DFT results

(2×1)-reconstructed Si(100) surface with each dimer atom capped by one H, surface Si atom (bonded to 3 Si, and to N of the adsorbate; level with the adsorbate-free surface's top heavy atom) beside the adsorbed product of the step Si-H* + Hf(NEtMe)4 → Si-NEtMe* + HfH(NEtMe)3, adsorption density 0.85 nm⁻² by r²SCAN+rVV10 (remark: the product may have lower forms) → shortest Si–Si bond length 2.36 Å, longest Si–Si bond 2.41 Å, Si(surface)-N(adsorbate) bond distance 1.73 Å